Calculations on the reaction Ru(C2H5)Cp(CO)2* + H* → Ru(C2H5)(CO)2* + CpH* on Ru(10-15) with RPBE//rev-vdW-DF2 (remark: this method puts whole depositions too far uphill) yield a reaction energy with each species adsorbed separately of -1.69 eV.